La$_{2}$SeSCl$_{2}$ (space group Pmn2$_{1}$, orthorhombic) | PBEsol | electron effective mass m* 0.69 mₑ
Zr$_{4}$TiZn (space group P4/mmm, tetragonal) | r²SCAN+SOC | volume per atom 20.7 Å³/atom
Li2CsAsBr6 (space group R-3) | r2SCAN | hole conductivity effective mass (directional harmonic mean) 2.569 mₑ
Cs$_{2}$SrMnI$_{5}$Br (space group I4mm, tetragonal) | HSEsol (remark: doubtful: the cell and its end members may not have kept one structure) | excess enthalpy over a mechanical mixture of Fm$\bar{3}$m Cs$_{2}$SrMnBr$_{6}$ and Fm$\bar{3}$m Cs$_{2}$SrMnI$_{6}$ 2.343 meV/atom
Mg2HfZr7Zn2 (space group I4mm) | r2SCAN | DOS within ~0.4 eV of E$_{F}$ 0.801 states/eV per atom
iridium monoboride (IrB) (space group Pnma, orthorhombic) | HISS | DOS within ~0.2 eV of E$_{F}$ 0.064 states/eV per atom
HfSeTe (space group P3m1), at 1.5 GPa | BEEF-vdW | volume per atom 27.5 Å³/atom
MgZnCdSSe$_{2}$ (space group Cc, monoclinic) | HSE06 | average distance between Cd and its 4 nearest neighbours 2.631 angstrom | average distance between Zn and its 4 nearest neighbours 2.445 angstrom
TaNbCo$_{3}$Cu (space group R3m, rhombohedral), (0001) biaxial strain, ε = +3% | HSE12s | min. optical phonon freq. at Γ (imag. as negative) 108.3 1/cm
BiZn4CsAs2 (space group P4/mmm) | PBEsol | DOS within ~0.2 eV of E$_{F}$ 0.167 states/eV per atom
Cd$_{4}$MgBeSe$_{5}$Te (space group Cm, monoclinic) | r²SCAN+D3(BJ) | hole conductivity effective mass (directional harmonic mean) 0.397 mₑ
AlBN$_{2}$ (space group P$\bar{4}$m2, tetragonal) | r2SCAN | volume per atom 8.1 Å³/atom
AcScWO$_{6}$ (space group P312, trigonal) | optB88-vdW | hole conductivity effective mass (directional harmonic mean) 1.022 mₑ
Zn5SeTe4 (space group Imm2) | GW (G₀W₀@r²SCAN) | calculated E$_{g}$ (direct) 2.289 eV
cinnabar (HgS) (space group P3221), +0.75% shear strain between [0001] and [1-100] | SevenNet-l3i5+D3(BJ) (machine-learned potential) | min. optical phonon freq. at Γ (imag. as negative) 34.88 1/cm
TiW$_{2}$Ru (space group Immm, orthorhombic) | SOGGA | DOS within ~0.2 eV of E$_{F}$ 0.595 states/eV per atom | average Fermi velocity 5.324 10⁵ m/s
Cr$_{8}$Al$_{3}$C (space group P422, tetragonal) | AM05 | DOS within ~0.4 eV of E$_{F}$ 0.942 states/eV per atom
Cd$_{2}$SSe (space group Pmc2$_{1}$, orthorhombic) | HSE06 | calculated bandgap energy 1.83 eV
Ga3Al2P2Sb3 (space group R3m) | HSE06 | density 4.524 g/cm³ | mean nearest-neighbour distance 2.494 angstrom | cell length a 4.151 angstrom | unit-cell edge length c 50.95 angstrom | avg. NN distance at the P site (4 neighbors) 2.462 angstrom
NaAgLiSb (space group P6$_{3}$mc, hexagonal) | vdW-DF-cx (remark: doubtful: the cell and its end members may not have kept one structure) | excess enthalpy over a mechanical mixture of P63/mmc Na$_{2}$LiSb and P63/mmc Ag$_{2}$LiSb -9.308 meV/atom
BaBiSe$_{3}$ (space group C2/m, monoclinic) | HSE06 | cell length a 16.00 angstrom | b 5.783 angstrom | unit-cell edge length c 8.094 angstrom | density 5.512 g/cm³ | mean nearest-neighbour distance 2.768 angstrom | conventional unit cell angle β 110.3 degrees
NiS2 (space group Pnnm) | r²SCAN+rVV10 | formation energy from the elements -0.42 eV/atom [experiment: NiS2 (Pa-3): formation enthalpy -140 kJ/mol (298 K)]
Zn6InSn (space group P-6m2) | optB88-vdW (remark: doubtful) | DOS within ~0.2 eV of E$_{F}$ 0.333 states/eV per atom
KAgSe (space group P4/nmm, tetragonal), under +5.4% shear between [001] and [110] | PET-OMAD-S (machine-learned potential) (remark: without LO-TO splitting) | highest phonon wavenumber at q = 0 (without LO–TO splitting) 150 1/cm
B2NP (space group P3m1), +1.5% biaxial strain in the (11-20) plane | GFN1-xTB (tight binding) | volume per atom 9.2 Å³/atom
CdHgSe$_{2}$ (space group R3m, rhombohedral) | HISS | calculated bandgap energy 0.82 eV
Sr2HfS4 (space group I4/mmm), on the lattice of Ba2HfS4 | PBEsol | calculated E$_{g}$ (direct) 0.925 eV
Au4CuIn (space group P3m1) | HSEsol | DOS within ~0.2 eV of E$_{F}$ 0.225 states/eV per atom
NaLi$_{2}$TlI$_{4}$ (space group Cmmm, orthorhombic) | PBEsol (remark: doubtful: the cell and its end members may not have kept one structure) | excess enthalpy over a mechanical mixture of Cmmm Na$_{3}$TlI$_{4}$ and Cmmm Li$_{3}$TlI$_{4}$ 31.78 meV/atom
ZrTiSi2 (space group Pmn21) | HISS | DOS within ~0.2 eV of E$_{F}$ 0.187 states/eV per atom
AgTlGeF$_{6}$ (space group P312, trigonal) | BLYP | volume per atom 19.6 Å³/atom
Al$_{2}$In$_{3}$N$_{5}$ (space group Imm2, orthorhombic) | r2SCAN | Hill shear modulus 79.50 GPa | Young's modulus (Voigt–Reuss–Hill average) 205.6 GPa | Hill-averaged Poisson ratio 0.293 | empirically predicted hardness H$_{V}$ 12.00 GPa | polycrystalline longitudinal sound velocity 6.819 km s⁻¹